{"formula": "W (110), bare", "case": "reaction [C4H10O3Si]H* + Hf(NMe2)4 → [C4H10O3Si]Hf(NMe2)3* + HNMe2 (Hf(NMe2)4 = tetrakis(dimethylamido)hafnium) at a full inhibitor layer of butyltrihydroxysilane (bound by Si(nBu)(OH)3 → SiC4H11O3* + ½ H2; 5.4 per nm²), less one molecule per cell,, 1.48 nm² supercell, gas pressure 10 Pa", "xc": "transition-state theory on r2SCAN+rVV10", "remark": "not checked against measurements; the reference layer relaxed to a lower form; with estimated vibrations", "activation energy for reaction out of the adsorbed state from the Arrhenius equation at 250 °C [eV]": 1.07, "log10 of the forward prefactor in s⁻¹ at 250 °C, with the adsorbed state as the initial state": 8.5, "log10 of the rate constant from the adsorbed state in s⁻¹ at 250 °C": -1.8, "common logarithm of the rate coefficient for the reverse process (per second) at 250 °C": 6.5, "log10 of the reactive sticking coefficient at 250 °C": -16.0}
{"formula": "Ru (0001), bare", "case": "reaction CoCp2 → C10H9Co* + H* (by C-H scission; CoCp2 = bis(cyclopentadienyl)cobalt) at a full inhibitor layer of butanethiol (bound by BuSH → C4H9S* + ½ H2; 5.7 per nm²), less one molecule per cell,, 1.57 nm² supercell, gas pressure 10 Pa", "xc": "transition-state theory on optB88-vdW//r2SCAN+rVV10", "remark": "not checked against measurements; the inhibitors move aside, over an unknown barrier; with estimated vibrations", "activation energy for reaction out of the adsorbed state from the Arrhenius equation at 250 °C [eV]": 0.87, "log10 of the rate constant from the adsorbed state in s⁻¹ at 250 °C": 3.4, "common logarithm of the rate coefficient for the reverse process (per second) at 250 °C": 6.7, "log10 of the reactive sticking coefficient at 250 °C": -7.8}
{"formula": "Si(100)-2×1 fully covered by H–Si–Si–NH₂ dimers with the same orientation along the row", "case": "reaction Si-H* + Ru(EtCp)2 → Si-Ru(EtCp)* + EtCpH (Ru(EtCp)2 = bis(ethylcyclopentadienyl)ruthenium) at a full inhibitor layer of butanethiol (bound by BuSH + NH2* → C4H9S* + NH3; 3.4 per nm²), less one molecule per cell,, 1.18 nm² supercell, gas pressure 10 Pa", "xc": "transition-state theory on r2SCAN+rVV10", "remark": "not checked against measurements; a spectator ligand has slipped on or left its metal; an unconfirmed saddle; crowded by its periodic images; with estimated vibrations", "activation energy for reaction out of the adsorbed state from the Arrhenius equation at 250 °C [eV]": 2.43, "log10 of the forward prefactor in s⁻¹ at 250 °C, with the adsorbed state as the initial state": 11.1, "log10 of the rate constant from the adsorbed state in s⁻¹ at 250 °C": -12.3}
{"formula": "OH-terminated amorphous HfO₂ (6.7 OH nm⁻²)", "case": "reaction O-H* + ZnEt2 → O-ZnEt* + C2H6 (ZnEt2 = diethylzinc) at a full inhibitor layer of butanethiol (bound by BuSH + OH* → C4H9S* + H2O; 3.3 per nm²), less one molecule per cell,, 1.19 nm² supercell, gas pressure 10 Pa", "xc": "transition-state theory on HSE06-D3(BJ)//r2SCAN+rVV10", "remark": "not checked against measurements; one patch of a glass that a learned potential made; with estimated vibrations", "activation energy for reaction out of the adsorbed state from the Arrhenius equation at 250 °C [eV]": 0.49, "log10 of the rate constant from the adsorbed state in s⁻¹ at 250 °C": 7.4, "common logarithm of the rate coefficient for the reverse process (per second) at 250 °C": -4.5, "Arrhenius-form activation energy for release of the gaseous product from the surface at 250 °C [eV]": 0.31, "log10[k_des(product) (s⁻¹)] at 250 °C": 11.6, "log10 of the reactive sticking coefficient at 250 °C": -3.2}
{"formula": "bare Pt(111)", "case": "reaction HfCl4 → HfCl3* + Cl* at a full inhibitor layer of pyridine (bound by pyridine → C5H4N* + ½ H2; 4.2 per nm²), less one molecule per cell,, 1.67 nm² cell, gas at 10 Pa", "xc": "transition-state theory on rev-vdW-DF2//r2SCAN+rVV10", "remark": "not checked against measurements; from a constrained structure, not a true saddle; the inhibitors move aside, over an unknown barrier; the top may be a constrained point on the way into the layer; with estimated vibrations", "activation energy for reaction out of the adsorbed state from the Arrhenius equation at 250 °C [eV]": 0.45, "log10 of the rate constant from the adsorbed state in s⁻¹ at 250 °C": 9.1, "common logarithm of the rate coefficient for the reverse process (per second) at 250 °C": 5.4, "log10 of the forward rate per site in s⁻¹ at 250 °C, ignoring the reverse reaction": 2.1}
{"formula": "amorphous Si3N4 with 4.3 F and 4.3 NH per nm²", "case": "reaction N-H* + RuCp2 → N-Ru(C5H5)* + CpH (RuCp2 = bis(cyclopentadienyl)ruthenium), 1.16 nm² cell, gas at 10 Pa", "xc": "transition-state theory on optB88-vdW//r2SCAN+rVV10", "remark": "r2SCAN+rVV10 missed its lab check on sticking probabilities; a higher saddle may lie on the way; its edge-sharing tetrahedra may be unusually reactive; one patch of a glass that a learned potential made; the slab has a lower form", "activation energy for reaction out of the adsorbed state from the Arrhenius equation at 250 °C [eV]": 2.24, "log10 of the rate constant from the adsorbed state in s⁻¹ at 250 °C": -8.7, "common logarithm of the rate coefficient for the reverse process (per second) at 250 °C": 4.9, "log10 of the forward rate per site in s⁻¹ at 250 °C, ignoring the reverse reaction": -14.5}
{"formula": "Cu (111), bare", "case": "reaction C3H7O* + H2O → iPrOH + OH* at a full inhibitor layer of isopropanol (bound by iPrOH → C3H7O* + ½ H2; 3.4 per nm²), 1.48 nm² supercell, gas pressure 10 Pa", "xc": "transition-state theory on r2SCAN+rVV10", "remark": "this method missed its lab check on layers' densities and losses", "activation energy for reaction out of the adsorbed state from the Arrhenius equation at 250 °C [eV]": 0.12, "log10 of the forward prefactor in s⁻¹ at 250 °C, with the adsorbed state as the initial state": 11.1, "log10 of the rate constant from the adsorbed state in s⁻¹ at 250 °C": 9.9, "common logarithm of the rate coefficient for the reverse process (per second) at 250 °C": 11.9, "Arrhenius-form activation energy for release of the gaseous product from the surface at 250 °C [eV]": 0.81, "log10(ν_des / s⁻¹) of the gaseous product at 250 °C": 17.6}
{"formula": "OH-terminated amorphous SiO₂ (4.1 OH nm⁻²)", "case": "reaction O-H* + Ru(EtCp)2 → O-Ru(EtCp)* + EtCpH (Ru(EtCp)2 = bis(ethylcyclopentadienyl)ruthenium) at a full inhibitor layer of (tert-butyl)(dimethylamino)dimethylsilane (bound by SiMe2(tBu)(NMe2) + H* → SiC6H15* + C2H7N; 2.1 per nm²), 1.45 nm² supercell, gas pressure 10 Pa", "xc": "transition-state theory on ωB97M-V//r2SCAN+rVV10", "remark": "not checked against measurements; an unconfirmed saddle; one patch of a glass that a learned potential made; the slab has a lower form; with estimated vibrations", "activation energy for reaction out of the adsorbed state from the Arrhenius equation at 250 °C [eV]": 2.53, "log10 of the rate constant from the adsorbed state in s⁻¹ at 250 °C": -13.3, "common logarithm of the rate coefficient for the reverse process (per second) at 250 °C": 12.0, "log10 of the reactive sticking coefficient at 250 °C": -23.5}
{"formula": "distorted cubic TaN(100), bare", "case": "reaction MoOF4 → MoF4* + O*, 1.54 nm² supercell, gas pressure 10 Pa", "xc": "transition-state theory on optB88-vdW//r2SCAN+rVV10", "remark": "r2SCAN+rVV10 missed its lab check on sticking probabilities; a lower path may exist; a structure isn't fully relaxed; its electronic state is in doubt; the ideal slab's distortion is peculiar to this cell", "activation energy for reaction out of the adsorbed state from the Arrhenius equation at 250 °C [eV]": 1.23, "log10 of the rate constant from the adsorbed state in s⁻¹ at 250 °C": 1.6, "log10 of the reactive sticking coefficient at 250 °C": 0.0}
{"formula": "amorphous Al₂O₃ (7.2 OH per nm²) after chemisorption of Ru(C₆H₆)(chd) as O-Ru(C₆H₆)(chd·H)* at O-H* sites, with no ligand released", "case": "reaction Ru(C6H6)(chd·H)* + H2 → Ru(chd·H)(H2)* + C6H6 (with the co-reactant's H-H bond parted), 1.11 nm² supercell, gas pressure 10 Pa", "xc": "transition-state theory on ωB97M-V//r2SCAN+rVV10", "remark": "not checked against measurements; a higher saddle may lie on the way; a lower path may exist; one patch of a glass that a learned potential made; the slab has a lower form; with estimated vibrations", "activation energy for reaction out of the adsorbed state from the Arrhenius equation at 250 °C [eV]": 1.10, "log10 of the rate constant from the adsorbed state in s⁻¹ at 250 °C": 1.5, "log10 of the reactive sticking coefficient at 250 °C": -11.3}
{"formula": "model native oxide of Mo: a-MoO₃, 4.1 OH nm⁻²", "case": "reaction C2H3O2* + H2O → AcOH + OH* at a full inhibitor layer of acetic acid (bound by AcOH + OH* → C2H3O2* + H2O; 4.1 per nm²), 1.46 nm² supercell, gas pressure 10 Pa", "xc": "transition-state theory on r2SCAN+rVV10", "remark": "this method missed its lab check on layers' densities and losses; an upper limit; from a constrained structure, not a true saddle; one patch of a glass that a learned potential made; with estimated vibrations", "activation energy for reaction out of the adsorbed state from the Arrhenius equation at 250 °C [eV]": 0.58, "log10 of the forward prefactor in s⁻¹ at 250 °C, with the adsorbed state as the initial state": 13.8, "log10 of the rate constant from the adsorbed state in s⁻¹ at 250 °C": 8.2, "log10 of the reactive sticking coefficient at 250 °C": -3.5}
{"formula": "TiN(111), with a full layer of NH in the places of the next N", "case": "reaction Ru(dmbd)(CO)3 → Ru(dmbd)(CO)2* + CO (Ru(dmbd)(CO)3 = tricarbonyl(2,3-dimethylbutadiene)ruthenium), 0.93 nm² cell, gas at 10 Pa", "xc": "transition-state theory on rev-vdW-DF2//r2SCAN+rVV10", "remark": "this method missed its lab check on sticking probabilities; the saddle may be that of another motion", "activation energy for reaction out of the adsorbed state from the Arrhenius equation at 250 °C [eV]": 1.57, "log10 of the rate constant from the adsorbed state in s⁻¹ at 250 °C": -0.7, "log10 of the reactive sticking coefficient at 250 °C": -14.5}
{"formula": "hydroxylated monoclinic ZrO2(-111), with 4.5 bridging OH per nm², carrying the product of O-H* + Ru(cymene)(chd) → O-Ru(cymene)(chd·H)*", "case": "reaction Ru(cymene)(chd·H)* + H2 → RuH(cymene)* + chd·H2, 1.33 nm² supercell, gas pressure 10 Pa", "xc": "transition-state theory on optB88-vdW//r2SCAN+rVV10", "remark": "not checked against measurements; a lower path may exist", "activation energy for reaction out of the adsorbed state from the Arrhenius equation at 250 °C [eV]": 0.74, "log10 of the rate constant from the adsorbed state in s⁻¹ at 250 °C": 5.5, "common logarithm of the rate coefficient for the reverse process (per second) at 250 °C": 12.2, "log10 of the reactive sticking coefficient at 250 °C": -12.5}
{"formula": "disordered RuO2 layer on Ru(0001), with 3.8 OH per nm² (a model of ruthenium's native oxide)", "case": "reaction O-H* + HfCl4 → O-HfCl3* + HCl at a full inhibitor layer of butanethiol (bound by BuSH + OH* → C4H9S* + H2O; 3.8 per nm²), less one molecule per cell,, 1.57 nm² cell, gas at 10 Pa", "xc": "transition-state theory on optB88-vdW//r2SCAN+rVV10", "remark": "not checked against measurements; its electronic state is in doubt; one patch of a glass that a learned potential made; the reference layer relaxed to a lower form; with estimated vibrations", "activation energy for reaction out of the adsorbed state from the Arrhenius equation at 250 °C [eV]": 0.97, "log10 of the rate constant from the adsorbed state in s⁻¹ at 250 °C": 3.7, "common logarithm of the rate coefficient for the reverse process (per second) at 250 °C": 10.3, "log10 of the reactive sticking coefficient at 250 °C": -0.7}
{"formula": "4H-SiC(0001), with one OH on each top Si atom", "case": "reaction O-H* + Hf(OtBu)4 → O-Hf(OtBu)3* + tBuOH (Hf(OtBu)4 = tetrakis(tert-butoxo)hafnium), 1.80 nm² cell, gas at 10 Pa", "xc": "transition-state theory on ωB97M-V//r2SCAN+rVV10", "remark": "r2SCAN+rVV10 missed its lab check on sticking probabilities; on the hexagonally stacked one of this polytype's two terraces", "activation energy for reaction out of the adsorbed state from the Arrhenius equation at 250 °C [eV]": 0.36, "log10 of the rate constant from the adsorbed state in s⁻¹ at 250 °C": 4.8, "common logarithm of the rate coefficient for the reverse process (per second) at 250 °C": 2.8, "log10 of the reactive sticking coefficient at 250 °C": -6.2}
{"formula": "H-terminated Ge(100)-(2×1), one H per surface dimer atom", "case": "reaction Ge-H* + HfCl4 → Ge-Cl* + HfHCl3, 1.28 nm² supercell, gas pressure 10 Pa", "xc": "transition-state theory on rev-vdW-DF2//r2SCAN+rVV10", "remark": "this method missed its lab check on sticking probabilities", "activation energy for reaction out of the adsorbed state from the Arrhenius equation at 250 °C [eV]": 1.07, "log10 of the rate constant from the adsorbed state in s⁻¹ at 250 °C": 1.9, "common logarithm of the rate coefficient for the reverse process (per second) at 250 °C": 11.7, "log10 of the reactive sticking coefficient at 250 °C": -11.2}